First-principles data

ordered In$_{0.5}$Al$_{0.5}$Bi in P3m1 by PBE+D3(BJ) => c$_{44}$ 14.50 GPa, polycrystalline Poisson's ratio ν (Hill average) 0.304, longitudinal wave velocity of the polycrystalline aggregate 3.069 km/s, transverse sound velocity v$_t$ of the polycrystalline aggregate 1.628 km/s, Debye temperature from elastic wave velocities 165.3 K